Computed values

1. amorphous InGaZnO4, O atom (bonded to 1 In, 1 Ga and 1 Zn; 3.96 Å from the defect) at interstitial H (charge +1; as a hydroxyl; nearest metals Zn at 2.3 Å, Zn at 2.6 Å, Zn at 2.6 Å, Zn at 2.7 Å and Ga at 2.8 Å): DFT (r2SCAN) (remark: not checked against measurements; a learned potential made the glass; without the cell's charged background, about 0.2 eV higher per unit of positive charge; with the core hole its sign may differ) O 1s binding energy shift in the initial-state approximation, relative to the O mean in the pristine film -0.64 eV, O 1s binding energy shift without final-state effects, relative to the same atom in the absence of the defect 0.09 eV